Crystal; Space group; Method; Perceptual lightness L*; Redness (a*); b* value; Metric chroma C*ab
SrLaAu2; P4/mmm, #123; r2SCAN; 83; -10; 36; 38
YPd4Sn; Pbam, #55; r2SCAN; 78; 2; 4; 4
Ti3V3N; Fd-3m, #227; r2SCAN; 82; 1; 2; 2
Sc2Au4ZnSn; R-3m; r2SCAN; 81; 3; 9; 9
MoNiRu; P21/m, #11; r2SCAN; 84; 1; -1; 2
MgAu6Al5; Cmmm; r2SCAN; 93; 0.00; -1; 1
EuAg2Si2; I4/mmm; r2SCAN; 72; -1; 4; 4
Y3Mo2N6; I4/mmm; r2SCAN; 56; -2; -15; 15
dimagnesium plumbide (Mg2Pb); Pnma, #62; r2SCAN; 85; -1; -2; 2
full-Heusler Ru2VGe; -; r2SCAN; 80; -1; -1; 2
FeCo7; P4/mmm, #123; r2SCAN; 84; -2; 9; 9
Sc2ZnC; P63/mmc, #194; r2SCAN; 72; -3; -2; 4
Y2Zn2Ga3; Cmcm; r2SCAN; 80; -2; -1; 2
ZrTi2Pd; P4/mmm; r2SCAN; 82; 0.00; 6; 6
Sc2Nb3Si3; Amm2, #38; r2SCAN; 78; 0.00; 5; 5
Ba3YTe4; Cmmm, #65; r²SCAN+rVV10; 48; 0.00; -14; 14
Sc6SnSb2Se3; C2/m, #12; r2SCAN; 69; 1; 3; 3
Y4Rh7As6; Im-3m; r2SCAN; 77; -4; 10; 10
YRhGe2; R-3m, #166; r2SCAN; 70; 8; 1; 8
CaSc2Ga3; P4/mmm; r2SCAN; 80; -1; 1; 2
Ta3Cr8Al; P3m1, #156; r2SCAN; 82; -1; -1; 1
CaZrSb2; R-3m, #166; r²SCAN+rVV10; 62; 5; -8; 10
LaMg2Au4Zn; R-3m, #166; r2SCAN; 84; 3; -3; 5
Nb3AuGa2; Cmmm, #65; r2SCAN; 76; 3; 1; 3